[GGA-PBEsol] ordered W₀.₅Mo₀.₅O₃ [Cmcm, #63], biaxially strained by -4.5% in the (001) plane (remark: doubtful): E(ε) − E(0) = 73.27 meV atom⁻¹, ⟨σ∥⟩ (tension positive) = -20.71 GPa
[vdW-DF-C09] Li₂SbVO₆ [R-3, #148], in the Li₂SbNbO₆ lattice: calculated VBM–CBM gap = 1.32 eV